First-principles data

formula; symmetry; system; method; remark; result
MgHgSe2; R3m; -; HSE06@PBE; -; theoretical smallest direct gap 1.056 eV
Ga6Te3SeS2; -; freestanding sheet; GGA-PBE; -; "mean distance to the nearest neighbour 2.512 Å; height between the outermost atoms 4.961 Å; lattice constant a 6.798 Å; mean distance from Se to its 3 nearest neighbours 2.565 Å; mean distance from S to its 3 nearest neighbours 2.443 Å"
ordered W0.25Mo0.75S1.5Se0.5; Pm, #6; -; HSE06 hybrid DFT; -; "theoretical widest gap near the Fermi level 1.289 eV; theoretical gap between filled and empty levels 1.289 eV"
ordered MoS0.25Se0.75Te; P3m1, #156; tantalum at the molybdenum position (next to 6 Te), on 1 of 16 sublattice sites; optB88-vdW; doubtful: the moment doesn't fit the electron count, so bands are partly filled on this k-mesh; "net spin moment of the cell 0.846 μB; largest spin moment on one atom 0.185 μB"
CuPt-ordered In0.5Ga0.5Sb; R3m, #160; neutral antimony-on-gallium antisite defect, 28-atom supercell, elemental reference states; PET-MAD-S 1.6 (machine-learned potential); -; defect formation energy 1.45 eV
(0001) Zr2Ta3 surface; R-3m, #166; t_film = 14.6 Å; GGA-PBEsol; -; work function 3.14 eV
(11-20) Ba2ScTaS6 surface; R-3, #148; t_film = 3.5 Å; HSE06 hybrid DFT; -; theoretical band gap 0.97 eV
Al2InGa3Sb6; Cm; (010) surface, 13.1 Å film; HSE03; -; theoretical band gap 1.00 eV
Cu2InAlO4; C2/m; (010) surface, 4.6 Å film; GGA-PBEsol; -; ionization potential 4.75 eV
ordered Hf0.5Zr0.5O2; Pc, #7; -; GGA-PBEsol; -; volume 11.1 Å³ per atom
MgZnHF3; Cmcm; (110) surface, 9.0 Å film; GGA-PBE; doubtful: it includes the strain energy of another functional's geometry; surface energy 0.67 J/m²
BiSb3O4Br4; I4mm, #107; -; SevenNet-l3i5+D3(BJ) (machine-learned potential); -; "highest zone-centre vibration of the computed cell 498.2 cm⁻¹; energy of mixing from BiOBr and SbOBr in the P4/nmm structure -14.24 meV/atom"
Mo; -; (111)-cut slab, thickness ≈ 10 Å, Nb substituted for the outermost Mo; GGA-PBE; -; density of states within about 0.2 eV of the Fermi level 1.010 states/eV per atom
(0 1 0) ordered Ga0.8Al0.2As surface; Cm, #8; t_film = 4.0 Å; HSE06@PBE; -; electron affinity 3.38 eV
MgZnAsCl; P3m1, #156; freestanding sheet, 1-layer slab; PBE+D3(BJ); doubtful; electron affinity 2.71 eV
Rb2HfF6; P-3m1, #164; -; GGA-PBEsol; doubtful: it includes the strain energy of another functional's geometry; energy of formation -3.41 eV per atom